Calculated properties

| crystal | system | theory | remark | result |
|---|---|---|---|---|
| ZrO2 in the amorphous state | reaction Zr-O + NH3 → Zr-NH2 + H-O of one molecule with one Zr-O bond, at one 2.05 Å bond picked as typical, with the attacked Zr bonded to 7 O, and the leaving O to 3 Zr at angles of 98° and 140° to the bond | PBE0-D3(BJ) on r²SCAN+rVV10 geometries | barely checked against measurements; a learned potential made the glass; other bonds change too; probably about 0.2 eV too low, to judge by coupled cluster on molecules; the search is unsure in glasses with a metal; the attacked bond doesn't fully break; includes a lasting rearrangement of the glass | saddle-point energy (isolated molecule + pristine glass taken as zero) 2.37 eV |
| Ru (0001), bare | reaction HfCl4 → HfCl3* + Cl* at a full inhibitor layer of pyridine (bound by pyridine → pyridine*; 2.5 per nm²), 1.57 nm² cell | rev-vdW-DF2//r²SCAN+rVV10 | not checked against measurements; the inhibitors move aside, over an unknown barrier | saddle-point energy relative to the isolated reactants -0.72 eV; Ea from the adsorbed state 0.24 eV; increase in TS energy caused by the inhibitor, relative to the uninhibited surface, each at its best site 1.60 eV; reaction energy with the products still adsorbed, referenced to the separated reactants -1.68 eV |
| methyl-functionalized amorphous SiO2 (model of SiOCH) with 2.8 Si-CH3/nm² and 1.4 OH/nm² | reaction [C4H10O3P]* + Ru(PhEt)(Et-chd) → [C4H10O3P]Ru(PhEt)* + Et-chd (Ru(PhEt)(Et-chd) = (1-ethyl-1,4-cyclohexadiene)(ethylbenzene)ruthenium) at a full inhibitor layer of butylphosphonic acid (bound by BuPO3H2 + OH* → PC4H10O3* + H2O; 0.7 per nm²), 1.45 nm² cell | r²SCAN+rVV10 | not checked against measurements; from a constrained structure, not a true saddle; one patch of a glass that a learned potential made; the constraint may raise the top; the products lie above the transition state; the slab may have a lower form | saddle-point energy relative to the isolated reactants 2.03 eV |
| hydrogenated amorphous silicon carbonitride (SiCN:H) with 21% H (modelled as Si46N32C26H28) | reaction Si-N + H2O → Si-OH + H-N of one molecule with one Si-N bond, at one 1.84 Å bond picked for a low transition state, with the attacked Si bonded to 1 N and 3 C, and the leaving N to 3 Si at angles of 84° and 132° to the bond | PBE0-D3(BJ) on r²SCAN+rVV10 geometries | barely checked against measurements; the glass is a bond-switching model; this glass's gap and easiest reactions may be those of defects; probably about 0.2 eV too low, to judge by coupled cluster on molecules | saddle-point energy (isolated molecule + pristine glass taken as zero) 0.00 eV; transition-state energy above the molecule's lowest state beside the bond 0.44 eV |
| non-crystalline HfO2 with 6.7 surface OH groups per square nanometer | reaction O-H* + HfI4 → O-HfI3* + HI at a full inhibitor layer of (dimethylamino)trimethylsilane (bound by SiMe3(NMe2) + H* → SiC3H9* + C2H7N; 2.5 per nm²), less one molecule per cell,, 1.19 nm² cell | optB88-vdW//r²SCAN+rVV10 | not checked against measurements; a higher saddle may lie on the way; a lower path may exist; one patch of a glass that a learned potential made; the top may be a constrained point on the way into the layer | saddle-point energy relative to the isolated reactants -0.68 eV; increase in TS energy caused by the inhibitor, relative to the uninhibited surface, each at its best site 1.30 eV |
| clean TiN(100) | reaction HfCl4 → HfCl3* + Cl* at a full inhibitor layer of pyridine (bound by pyridine → C5H4N* + ½ H2; 4.5 per nm²), less one molecule per cell,, 1.78 nm² cell | r²SCAN+rVV10 | not checked against measurements; an unconfirmed saddle; other bonds change too | saddle-point energy relative to the isolated reactants -0.27 eV; Ea from the adsorbed state 0.93 eV; increase in TS energy caused by the inhibitor, relative to the uninhibited surface, each at its best site 1.78 eV |
| amorphous Si3N4 with 4.3 NH2 and 4.3 NH per nm² | reaction [C5HF6O2]* + HfCl4 → Cl* + [C5HF6O2]HfCl3 at a full inhibitor layer of hexafluoroacetylacetone (enol) (bound by Hhfac + NH2* → C5HO2F6* + NH3; 1.7 per nm²), less one molecule per cell,, 1.16 nm² cell | rev-vdW-DF2//r²SCAN+rVV10 | not checked against measurements; from a constrained structure, not a true saddle; its edge-sharing tetrahedra may be unusually reactive; one patch of a glass that a learned potential made; other bonds change too; the slab has a lower form | saddle-point energy relative to the isolated reactants 0.36 eV; Ea from the adsorbed state 1.91 eV |
| non-crystalline Al2O3 with 7.2 surface OH groups per square nanometer | reaction O-H* + Mo(NtBu)2(NMe2)2 → O-Mo(NtBu)2(NMe2)* + HNMe2 (Mo(NtBu)2(NMe2)2 = bis(tert-butylimido)bis(dimethylamido)molybdenum) at a full inhibitor layer of butylphosphonic acid (bound by BuPO3H2 + OH* → PC4H10O3* + H2O; 5.4 per nm²), 1.11 nm² cell | ωB97M-V//r²SCAN+rVV10 | not checked against measurements; from a constrained structure, not a true saddle; one patch of a glass that a learned potential made; the reference layer relaxed to a lower form; the slab has a lower form | saddle-point energy relative to the isolated reactants 16.75 eV; increase in TS energy caused by the inhibitor, relative to the uninhibited surface, each at its best site 17.99 eV |
| amorphous Si2N2O surface model with NH2, OH and NH groups at respective areal densities of 1.7, 3.4 and 3.4 nm⁻² | reaction O-H* + MoO2Cl2 → O-MoO2Cl* + HCl at a full inhibitor layer of (dimethylamino)trimethylsilane (bound by SiMe3(NMe2) + H* → SiC3H9* + C2H7N; 2.5 per nm²), 1.18 nm² cell | optB88-vdW//r²SCAN+rVV10 | not checked against measurements; its edge-sharing tetrahedra may be unusually reactive; one patch of a glass that a learned potential made; the slab has a lower form | saddle-point energy relative to the isolated reactants 0.91 eV; Ea from the adsorbed state 1.46 eV; reaction energy with the products still adsorbed, referenced to the separated reactants 0.79 eV; energy of the separated products relative to the separated reactants 0.47 eV |
| amorphous Ta2O5 with 4.7 OH per nm² | reaction [C4H9O3P]H* + HfCl4 → [C4H9O3P]HfCl3* + HCl at a full inhibitor layer of butylphosphonic acid (bound by BuPO3H2 + OH* → PC4H10O3* + H2O; 4.7 per nm²), 1.27 nm² cell | HSE06-D3(BJ)//r²SCAN+rVV10 | not checked against measurements; one patch of a glass that a learned potential made; the slab has a lower form | saddle-point energy relative to the isolated reactants 0.39 eV; Ea from the adsorbed state 0.97 eV; energy of the separated products relative to the separated reactants -0.14 eV |
| bare Mo(110) | reaction Hf(MeCp)2Me(OMe) → Hf(MeCp)2(OMe)* + Me* (Hf(MeCp)2Me(OMe) = methoxo(methyl)bis(methylcyclopentadienyl)hafnium), 1.12 nm² cell | rev-vdW-DF2//r²SCAN+rVV10 | r2SCAN+rVV10 missed its lab check on barriers | saddle-point energy relative to the isolated reactants -1.44 eV |
| fluorinated ZnO(10-10) in the wurtzite structure, 11.9×10¹⁴ F/cm² | ligand transfer F* + Al(C2H5)3 → C2H5* + AlF(C2H5)2, which hands C2H5 to a top Zn atom (originally bonded to 4 F and 1 O), 1.34 nm² cell | HSE06-D3(BJ)//r²SCAN+rVV10 | r2SCAN+rVV10 missed its lab check on barriers; a higher saddle may lie on the way; a lower path may exist; the surface is metastable, as it has a lower form | ΔETS (relative to the separated reactants) -1.18 eV |